At the DFT-LDA level, rutile TiO2 ((111) film strained 50% of the way to the lattice of IrO2, space group C2/m, the ideal rutile cell's axes a ≤ b, single domain at 0 K and fixed strain) (remark: the same calculation in r2SCAN+rVV10 missed its lab check; its symmetry isn't settled; undoped rutile TiO2 comes out much too soft) shows a mean static relative permittivity of 281, a static εr perpendicular to the film surface of 272, a static dielectric tensor component εaa of 204, a zero-frequency dielectric constant for E ∥ b of 204 and a static permittivity parallel to the c axis of 435.
At the r2SCAN+rVV10//rev-vdW-DF2 level, the step HCl(ad) + O(ad) → OH(ad) + Cl(ad) on the Si termination of PtSi(011) (axis convention b < a < c) (remark: the same calculation in rev-vdW-DF2 missed its lab check; the surface itself rearranges; no saddle, as the path falls straight to the products; the top lies below the separated reactants or products) shows a barrier along the proposed path, relative to the separately adsorbed reactants of -0.31 eV.
According to r2SCAN on r2SCAN+rVV10 geometries, one Cl2 molecule in amorphous SiCN:H with a hydrogen content of 21 at.% (simulation cell Si₄₆N₃₂C₂₆H₂₈) (guest in the most stable position of one cell, its centre 2.6 Å from the nearest atom of the empty glass, nearest guest–host pair Cl–H at 2.38 Å) (remark: not checked against measurements; the glass is a bond-switching model; for the intact gas, which may also react with the glass) has an E(host + dissolved gas) − E(host) − E(free gas) of -0.17 eV.
At the r2SCAN+rVV10 level, a free-standing (112) film of 8 cation layers cut from tetragonal (P42/nmc) Hf0.5Zr0.5O2 (indexed on a 3.6 × 3.6 × 5.2 Å cell, Hf and Zr in alternate planes, at +1.5% biaxial strain, bare) (remark: not checked against measurements; it may have no barrier to the lower form; only metastable; the k-mesh can miss a band edge) shows an energy from the valence band maximum to the vacuum level (average of both surfaces) of 6.25 eV, an E_vac − E_CBM averaged over both faces of 2.42 eV and a calculated E_gap (counting any surface states) of 3.84 eV.
According to DD-r2SCAN, a Ge dopant on a N site (Ge_N) in beta-trisilicon tetranitride (P6₃/m, #176) (3-coordinate N site, mean N–Si bond length 1.73 Å, spin-only moments 0 μB (charge +1) and 1 μB (charge 0)) (remark: one charge is never the lowest (negative U); such values missed their lab check) has a full width at half maximum of the emission band at 0 K for electron capture at charge +1 of 0.58 eV and a PL FWHM (0 K, hole capture, initial charge 0) of 0.44 eV.
At the rev-vdW-DF2 level, CNH* → CN* + H* on the Mo/N-terminated β-Mo₂N(001) surface (remark: this method missed its lab check; the program warned about an electronic state) shows an activation energy (Ea) relative to the adsorbed reactant state of 0.84 eV.
According to r2SCAN meta-GGA, the Σ15 (5-12)[11-2] symmetric tilt grain boundary in diamond-cubic Ge (remark: not checked against measurements; may depend on the cell's size) has a grain boundary energy per unit area of 0.682 J/m² and a grain-boundary free volume per unit area of 0.24 Å.
According to rev-vdW-DF2, a parallel bilayer of MoSe2 in AbA BcB stacking (sites lettered from the bottom, anions in capitals) (remark: not checked against measurements) has an Ev vs. top-surface vacuum level of -5.379 eV and a conduction band edge with respect to the vacuum level above the slab of -4.198 eV.
According to r2SCAN meta-GGA, wurtzite AlN doped with 16.7% Lu on the cation sites ((0001) thin film, +1% epitaxial strain, one Al₄₀Lu₈N₄₈ SQS supercell, lowest unconstrained path found for ferroelectric switching of 48 f.u.) (remark: not checked against measurements) has a polarization reversal barrier of 69.6 meV per formula unit.
At the r2SCAN meta-GGA level, an O atom (bonded to 1 Ga and 2 Zn; to 1 Ga and 3 Zn without the defect; 3.49 Å from the defect) at interstitial H (charge -1; as a hydroxyl; nearest metals Ga at 2.2 Å, Zn at 2.4 Å, In at 2.7 Å, Ga at 2.8 Å and Zn at 2.9 Å) in amorphous InGaZnO4 of low density (5.53 g/cm³) (remark: such values missed their lab check; a learned potential made the glass; metals trap two of the electrons, and in HSE06 such forms are almost never as stable as charge +1; includes a lasting rearrangement of the glass; the sign means little, as η is near 1) shows an oxygen-17 quadrupolar coupling C_Q of 4.53 MHz and an EFG tensor asymmetry of 0.90.
According to r2SCAN+rVV10, Ga-substituted, oxygen-deficient TiO₂ (α-PbO₂ type, 2 Ti replaced and 1 O removed per 8 f.u.) (most stable arrangement identified, P1 cell fully relaxed at 0 GPa) (remark: not checked against measurements; the α-PbO2-type cell's phonons weren't tested) has a smallest unit cell dimension of 4.516 Å, a median cell edge length of 4.940 Å, a maximum lattice parameter of 5.477 Å, a Vf.u. of 30.53 Å^3 and a maximum ionic displacement relative to the ideal sites of 0.37 Å.
At the HSE06 ΔSCF on r2SCAN+rVV10 geometries level, an O atom (in ClOS; bonded to S, and to Si of the surface) of reacted SOCl2 (split into ClOS (on Si) and Cl (on Ge)) on (2×1)-reconstructed Si₀.₅Ge₀.₅(100) with each dimer atom capped by a single H (areal coverage of 0.82 per square nanometer) (remark: not checked against measurements; one random arrangement of the alloy; other products may be lower) shows an O 1s binding energy minus that of O bonded to S in gaseous SOCl₂ of -2.23 eV.
According to RPBE//rev-vdW-DF2, CH₃N(CH₂)CH₂CH₂N(CH₃)CH₃ adsorbed on the Si-terminated CoSi₂(111) surface (remark: the same calculation in rev-vdW-DF2 missed its lab check) has an E_f [CH₄(g)/NH₃(g)/H₂(g) reference] of 7.88 eV.
At the DD-PBE0 on r2SCAN geometries level, an Cu atom inserted into amorphous Ga₂O₃ (+2 charge state, average over supercells) (remark: not checked against measurements; a learned potential made the glass; a lower path may be missing) shows a migration barrier over 10 Å from the lowest-energy site of 3.35 eV.
According to transition-state theory on ωB97M-V//PBE0-D3(BJ), the gas-phase reaction HfCp2(OiPr)2 → HfCp2(OH)(OiPr) + propene (remark: not checked against measurements) has a decadic logarithm of k∞ in s⁻¹ at a temperature of 200 °C of -15.5, a decadic logarithm of k∞ in s⁻¹ at a temperature of 300 °C of -10.4 and a decadic logarithm of k∞ in s⁻¹ at a temperature of 400 °C of -6.7.
At the r2SCAN-D4//ωB97X-D3(BJ) level, the gas-phase reaction of Ru(CH₂CHCHCH₂)(CO)₂ with NH₃ giving the oxidative-addition product RuH(CH₂CHCHCH₂)(NH₂)(CO)₂ (remark: the same calculation in ωB97M-V missed its lab check on activation energies; part of the path wasn't followed, so the barrier may be higher) shows an activation enthalpy at 298 K relative to the separated reactants on the singlet surface of 85.2 kJ/mol.